The band of the antisymmetric N-H stretch of NH2 bonded to Si (the higher in wavenumber of 2 such; one mode per cell) at the reacting site after the step N-H* + SiMe3(NMe2) → N-SiMe3* + HNMe2 on NH2/NH-terminated amorphous Si3N4 (4.3 NH2/nm², 4.3 NH/nm²) (1.2 nm² surface cell) was studied in GGA-PBEsol (remark: one small patch, and a learned potential made the glass; the product may have lower forms), where its mean internuclear distance r of the bonds taking part in the stretch equals 1.024 Å.
gaseous Ru(CO)4(py)⁺ (doublet, cation of: tetracarbonyl(pyridine)ruthenium) was studied in ωB97X-D3(BJ), where its zero point energy (ZPE) equals 3.423 eV.
a wurtzite ZnO(0001) film sandwiched between N-terminated VN(111) electrodes under short-circuit conditions (8 cation layers thick, rock-salt VN strained to match the film, abrupt interfaces, single domain) was studied in LDA on r²SCAN+rVV10 geometries (remark: not checked against measurements; an electrode reconstructed; a band edge is near the Fermi level in r2SCAN+rVV10, so carriers may spill into the film), where its out-of-plane electric field in the film (negative when opposite to the polarization) equals -3.9 MV/cm.
An O atom (bonded to 2 In and 1 Zn; to 2 In and 2 Zn without the defect; 2.74 Å from the defect) at an O vacancy with one H 2.6 Å away (charge -1; as H on metal; the missing O was bonded to 2 In and 1 Zn; the metals nearest to the vacant site are Zn at 1.7 Å, In at 1.7 Å, In at 1.9 Å, In at 3.2 Å and Zn at 3.7 Å) in amorphous InZnO_x (In/Zn = 1/2) was studied in r²SCAN (remark: such values missed their lab check; a learned potential made the glass; metals trap two of the electrons, and in HSE06 such forms are almost never as stable as charge +1), where its electric quadrupole coupling constant C_Q of the O-17 nucleus equals 4.73 MHz and its electric-field-gradient (EFG) asymmetry η equals 0.87.
gaseous InMe(nPr) (name: methyl(propyl)indium) was studied in G0W0@ωB97X-D3(BJ)//ωB97X-D3(BJ) (remark: not checked against measurements), where its binding energy of occupied level 13 counted down from the HOMO, degenerate levels counted once equals 19.1 eV, its binding energy of occupied level 14 counted down from the HOMO, degenerate levels counted once equals 21.4 eV, its binding energy of occupied level 15 counted down from the HOMO, degenerate levels counted once equals 21.7 eV, its binding energy of occupied level 16 counted down from the HOMO, degenerate levels counted once equals 23.8 eV and its binding energy of occupied level 17 counted down from the HOMO, degenerate levels counted once equals 24.7 eV.
Within PBEsol on rescaled r²SCAN geometries, a free-standing 0.79 nm thick (001) film of tetragonal ditungsten nitride (space group I4_1/amd) (12 atomic planes thick, symmetric W-terminated slab cut 0.14 Å above the nearest underlying N layer, at 300 K, I ∥ the better-conducting in-plane <100> axis) (remark: not checked against measurements) is found to have a ballistic electrical conductance per unit transverse length of 7.95 G₀/nm, a specific ballistic conductance Gb/A of 0.788 ×10¹⁵ S/m², a ballistic conductance per unit area relative to bulk of 0.859 and a ratio of electrical conductivity to that of the bulk for a common constant relaxation time of 0.916.
Within ωB97X-D3(BJ), the gas-phase oxidative addition MoCp(CO)(NO) + HBr → MoHCpBr(CO)(NO) (remark: the path may end in a higher isomer of the product) is found to have a r_Br–H (broken bond, product geometry) of 3.98 Å, a residual Br···H Mayer bond order in the product after cleavage of that bond of 0.00, a Mo–Br internuclear separation for the product's new bond of 2.57 Å, a MBO(Mo–Br) for the new bond in the product of 0.92, a Mo–H internuclear separation for the product's new bond of 1.68 Å and a MBO(Mo–H) for the new bond in the product of 0.77.
AlAs (space group F-43m) (under a constant hydrostatic pressure of 8 GPa, in tension along [111], other stresses relaxed, stress and strain counted from the hydrostatic state) was studied in RPBE, where its tensile Cauchy stress σ at a strain of 1% equals 1.38 GPa, its tensile Cauchy stress σ at a strain of 2.5% equals 3.45 GPa, its tensile Cauchy stress σ at a strain of 5% equals 6.89 GPa, its tensile Cauchy stress σ at a strain of 7.5% equals 10.2 GPa, its tensile Cauchy stress σ at a strain of 10% equals 13.4 GPa and its tensile Cauchy stress σ at a strain of 12.5% equals 16.1 GPa.
A Pb atom occupying a Mg lattice site in periclase (magnesium oxide) (1E20 defects/cc, defect charge +2, free-carrier scattering off) was studied in PBEsol (partly with r²SCAN force constants) + T-matrix and Boltzmann transport (remark: the same calculation in r2SCAN missed its lab check on dopants that give free carriers; the defect's scattering is probably a little low), where its thermal conductivity (lattice part, 200 K) equals 44.9 W m-1 K-1, its thermal conductivity (lattice part, 400 K) equals 27.3 W m-1 K-1 and its thermal conductivity (lattice part, 600 K) equals 18.8 W m-1 K-1.
a parallel bilayer of MoSi2N4 sliding from AbBcBbA BcCaCcB to AbBcBbA CaAbAaC stacking (strain: -4% biaxial, stacking order: bottom → top, anions: uppercase) was studied in rev-vdW-DF2 (remark: not checked against measurements; this method probably binds layers somewhat too strongly), where its interlayer BE equals 23.00 meV Å⁻², its barrier height along the sliding path equals 8.27 meV per unit cell and its sliding energy barrier per unit area equals 1.229 meV Å⁻².
HI* → H* + I*, NiAl(110), Al/Ni-terminated, 7.5 I·nm⁻² pre-adsorbed (supercell area of 0.94 nm²) was studied in r²SCAN+rVV10//rev-vdW-DF2 (remark: the same calculation in rev-vdW-DF2 missed its lab check on clean surfaces' barriers; the layer rearranges into a higher form than its reference, and a lower one may exist; the barrier may be too high, as the path starts above the reactants' lowest state), where its reverse reaction barrier with respect to separately adsorbed products equals 0.89 eV.
Within r²SCAN+rVV10, the band of the antisymmetric Hf-O stretch of O bonded to two Hf (one mode per cell) at the reacting site after the step HfCl3* → HfCl2* + Cl* (earlier: HfCl4 dissociates at its bond to Cl) on bare monoclinic HfO2 (-111) slab (1.3 nm² surface cell) (remark: not checked against measurements; the product may have lower forms) is found to have an infrared intensity per cell for polarization perpendicular to the surface of 130 km/mol.
An In atom (bonded to 6 O at 2.08 to 2.58 Å) in amorphous mixed oxide of indium, gallium and zinc in the atomic proportions 10:1:1 (melt-quench model no. 5, without defects) was studied in r²SCAN with semicore states (remark: such values missed their lab check, which had only other elements; a learned potential made the glass), where its ¹¹⁵In nuclear quadrupole coupling constant (C_Q) equals -362 MHz.
An O atom (neighbours In at 2.02 Å (which has 5 O), In at 2.10 Å (6 O), In at 2.13 Å (6 O)) in amorphous In-Zn oxide (In:Zn = 2:1) (defect-free, quenched sample 7, 1 eV broadening, energy scale calibrated to ZnO's measured peak) was studied in r²SCAN with half a core hole (remark: such values missed their lab check; a learned potential made the glass), where its oxygen K-edge photoabsorption onset (defined by σ reaching 0.25 Mb) equals 531.35 eV, its O K-edge absorption centroid position in the 528–548 eV window equals 538.40 eV, its O K-edge XANES peak energy (peak 1 of 3) equals 533.2 eV, its photon energy of O K-edge absorption peak 2 of 3 equals 538.5 eV and its position of the 3rd of 3 oxygen K-edge X-ray absorption peaks equals 542.9 eV.
A Mn atom occupying an Al lattice site in monoclinic Al7BN8 (space group Cm) (ordered-alloy cell, site 4b, N coordination number 4, mean interatomic distance to these N atoms 1.90 Å) was studied in DD-RSH-CAM (remark: less sure for a partly filled d or f shell; a charge may not be stable; this method missed its lab check), where its (3+/2+) triple donor level above the valence band equals 0.24 eV and its (3+/2+) triple donor level below the conduction band equals 5.65 eV.
Within DD-PBE0 on r²SCAN geometries, an extra Ir atom in amorphous ZrSiO4 (charge 0, mean over cells) (remark: not checked against measurements; a learned potential made the glass; a lower path may be missing) is found to have a barrier for 10 Å migration out of its deepest site of 2.23 eV.
Within LDA, layered hexagonal AlN co-doped with 16.7 cat% Ca and 16.7 cat% Ti, held flat (-3% biaxial strain relative to the wurtzite phase's (0001) plane, one Al32Ca8Ti8N48 SQS cell) (remark: not checked against measurements) is found to have an energy difference from the wurtzite film, E − E_film(wurtzite) of 510.9 meV per formula unit.
Fe at an interstitial site in hafnon (hafnium silicate) (in the lowest-energy configuration along its migration path) was studied in r²SCAN (remark: the supercell may bias an open shell's anisotropy; not checked against measurements), where its minimum principal component of the elastic dipole tensor for q = 0 (positive = expansive) equals 9.2 eV, its intermediate principal elastic dipole component, charge 0 (sign convention: positive = expansive) equals 10.8 eV and its P1 in the 0 charge state (elastic dipole principal values ordered P1 ≥ P2 ≥ P3, positive for dilatation of the crystal) equals 13.1 eV.
a regular Si–O bond near the SiO2/4H-SiC interface on the polar faces (1.7 Å into the amorphous SiO2 from interface 1, the Si face, (0001), of 4H-SiC against SiO2, total charge 0, reaction: among the atoms of Si-O + HF, a step that breaks F-H and forms Si-F and O-H) was studied in HSE06 + transition-state theory with a kT/h prefactor (remark: one path at one site in one model; a more direct path may be much lower; not checked against measurements), where its log₁₀ of the forward reaction rate (s⁻¹) including zero-point energy at 125 °C equals -0.2 and its log₁₀ of the forward reaction rate (s⁻¹) including zero-point energy at 400 °C equals 5.4.
Within r²SCAN with semicore states, an O atom (bonded to 3 Ga at 1.82 to 1.93 Å) (the 3rd highest in coupling of 3 such) in Ga2O3 with an amorphous structure (melt-quench model no. 5, without defects) (remark: such values missed their lab check; a learned potential made the glass) is found to have an electric quadrupole coupling constant C_Q of the O-17 nucleus of 4.50 MHz.
gaseous AlBr3(CO) (name: tribromo(carbonyl)aluminium) was studied in binary-encounter-Bethe (BEB) theory on G0W0 levels//ωB97X-D3(BJ) (remark: not checked against measurements), where its σ_ion (total, electron impact, 12 eV) equals 0.733 Å², its σ_ion (total, electron impact, 15 eV) equals 3.69 Å², its σ_ion (total, electron impact, 20 eV) equals 8.10 Å², its σ_ion (total, electron impact, 30 eV) equals 13.7 Å², its σ_ion (total, electron impact, 50 eV) equals 17.6 Å² and its σ_ion (total, electron impact, 70 eV) equals 17.9 Å².
the 7-cation-layer free-standing (0001) slab of hexagonal wurtzite ZnO (P63mc) (2×2 cell, with 2 × (OH⁻ added on the positive face and H⁺ added on the negative face), doped with 2 N for O and 1 O vacancy per 36 Å² cell, dopants in the outermost cation layer at the polarization's negative face) was studied in r²SCAN on r²SCAN+rVV10 geometries (remark: not checked against measurements), where its E_sol (NH3 in, H2O out) equals 1.787 eV per N.
Ge on Y's site next to a vacancy of O in cubic Y2O3 (space group Ia-3) (charge +1, on the Y site with 6 O at 2.25 to 2.33 Å, atom: O with 1 Ge at 1.92 Å and 3 Y at 2.34 to 2.41 Å, 1.9 Å from the defect) was studied in r²SCAN ΔSCF (remark: such values missed their lab check), where its O 1s XPS chemical shift relative to the defect-free host equals 0.57 eV, its initial-state component of the oxygen 1s XPS chemical shift, referenced to the defect-free host equals 0.75 eV and its final-state contribution to the O 1s core-level shift relative to the perfect crystal equals -0.18 eV.
Within RPBE//rev-vdW-DF2, chlorine-assisted abstraction CH3CH2OH* + Cl* → CH3CH2O* + HCl* on Ir(111) precovered with 7.8 Cl per nm² (supercell area of 1.03 nm²) (remark: the layer rearranges into a higher form than its reference, and a lower one may exist; the barrier may be too high, as the path starts above the reactants' lowest state; the search may have missed a lower arrangement of the layer) is found to have an ETS − EIS, with the reactants adsorbed separately as the initial state of 1.42 eV and a reverse reaction barrier with respect to separately adsorbed products of 0.96 eV.
Dissolved Sn in IrO2 (space group P42/mnm) (rich limits set by the pure elements or spontaneous vacancies, ignoring other compounds) was studied in r²SCAN (remark: not checked against measurements), where its activation energy for interstitial diffusion at equilibrium under Ir-rich conditions, referenced to the most stable site equals 7.18 eV and its activation energy for interstitial diffusion at equilibrium under O-rich conditions, referenced to the most stable site equals 10.04 eV.
Within HSE, a defect pair of a P atom occupying a N lattice site and a Li atom occupying a Ga lattice site in alpha-gallium nitride (charge -1, spin 1/2, about C3v symmetry, nucleus: Ga with 4 N at 1.89 to 1.97 Å, 3.62 Å from the atom with the most spin, mean of 6 alike) is found to have a ⁶⁹Ga nuclear quadrupole coupling eQV_zz/h of -20.2 MHz, an EFG asymmetry (Vxx − Vyy)/Vzz of 0.30, a Voronoi atomic spin population ρ of -0.002 electrons, an integrated s spin density inside the atomic PAW sphere of -0.001 electrons and a local p-channel spin population (PAW-sphere projection) of -0.001 electrons.
Within LAK on r²SCAN geometries, an In atom (bonded to 6 O at 2.06 to 2.48 Å) in amorphous In-Ga-Zn oxide (In:Ga:Zn = 4:1:1) (defect-free, quenched sample 6) (remark: such values missed their lab check, which had only other elements; a learned potential made the glass; the sign means little, as η is near 1) is found to have a ¹¹⁵In nuclear quadrupole coupling constant (C_Q) of -210 MHz.
the product complex of the gas-phase protolysis RhF6 + CH3C(O)OH → Rh(CH3C(O)O)F5 + HF (quartet) was studied in ωB97X-D3(BJ), where its rhodium–fluorine distance for the bond that the reaction cleaves equals 3.75 Å, its rhodium-fluorine bond order from Mayer analysis for the bond that the reaction breaks equals 0.00, its hydrogen–oxygen distance for the bond that the reaction cleaves equals 2.96 Å, its hydrogen-oxygen bond order from Mayer analysis for the bond that the reaction breaks equals 0.00, its Rh-O internuclear distance for the bond formed in going from reactants to products equals 2.04 Å and its Rh-O MBO (bond formed on reaction) equals 0.48.
Within r²SCAN, a B atom occupying a Be lattice site in bromellite (beryllium oxide) (q = +1, C3v) is found to have a mean B–O distance (defect B to 4 O neighbours) of 1.508 Å and a total spin moment m_spin of 0 μ_B.
The reaction O-H* + O-Al(acac)2* → (O)2Al(acac)* + Hacac (later ligand exchange; following O-H* + Al(acac)3 → O-Al(acac)2* + Hacac; the grafted Al is bonded to one O and two OH of the surface) on hydroxylated α-Al2O3(0001) surface bearing 15.3 bridging OH per nm² (cell area 1.37 nm²) was studied in r²SCAN+rVV10, where its zero-point-energy contribution to the activation barrier equals -0.03 eV and its zero-point correction to the reaction energy to the separated products equals -0.02 eV.
the formation of [Hf(C2H4NO2)2(OH)4]²⁻ from [Hf(C2H4NO2)(OH)5]²⁻ and C2H5NO2 in aqueous solution with release of H2O (ligand, in any protonation state: glycinate) was studied in ωB97M-V/SMD//B3LYP-D4 with no outer waters (remark: not checked against measurements, and ωB97M-V/SMD's mean absolute error on binding constants is 9.3 log units), where its log10 equilibrium constant (25 °C) equals 3.2 and its standard free energy of reaction (ΔG°_r, 25 °C) equals -18.0 kJ/mol.
The reaction CH3* + H* → CH2* + H2(g) (elimination from an adsorbed fragment; the group's H leaves with the other site's H) at the two atoms of one dimer (Si-CH3 and Si-H) on otherwise H-terminated 3C-SiC(001)-(2×1) surface (1.52 nm² supercell) was studied in r²SCAN+rVV10 (remark: a structure isn't fully relaxed; its electronic state is in doubt), where its zero-point energy correction to the reaction energy to the separated products equals -0.33 eV.